The reaction [C5H14NSi]* + CoCp(CO)2 → C5H5* + [C5H14NSi]Co(CO)2* (CoCp(CO)2 = dicarbonyl(cyclopentadienyl)cobalt) at a full inhibitor layer of (dimethylamino)trimethylsilane (bound by SiMe3(NMe2) → SiC5H14N* + ½ H2; 2.0 per nm²) on clean Co(0001) surface (A = 1.47 nm², P = 10 Pa) was studied in transition-state theory on rev-vdW-DF2//r²SCAN+rVV10 (remark: not checked against measurements; from a constrained structure, not a true saddle; with estimated vibrations), where its log10(net TOF / s⁻¹) at 150 °C, without competing reactions equals -23.5, its log10(net TOF / s⁻¹) at 250 °C, without competing reactions equals -16.5 and its log10(net TOF / s⁻¹) at 350 °C, without competing reactions equals -13.3.

Within r²SCAN+rVV10, the reaction O-H* + Y(MeCp)3 → O-Y(MeCp)2* + MeCpH (Y(MeCp)3 = tris(methylcyclopentadienyl)yttrium) at a full inhibitor layer of (dimethylamino)trimethylsilane (bound by SiMe3(NMe2) + H* → SiC3H9* + C2H7N; 2.5 per nm²), less one molecule per cell, on amorphous HfO₂ surface bearing 6.7 OH groups per nm² (in-plane cell area 1.19 nm²) (remark: not checked against measurements; one patch of a glass that a learned potential made) is found to have a saddle-point energy relative to the isolated reactants of 0.27 eV, a reaction barrier from the adsorbed state of 1.37 eV, an inhibitor-induced shift in transition-state energy (inhibited minus uninhibited surface, each at its best site) of 1.26 eV, a reaction energy to the adsorbed products, relative to the separated reactants of -0.27 eV and a net reaction energy with reactants and products at infinite separation of -0.86 eV.